* As2GeS2Te2 (Imm2), at 4 GPa: r2SCAN lattice constant a 5.321 Å, lattice constant b 5.579 Å, lattice constant c 10.96 Å, density 5.531 g/cm³, mean distance to the nearest neighbour 2.423 Å, shortest distance from Ge to its first shell of neighbours 2.225 Å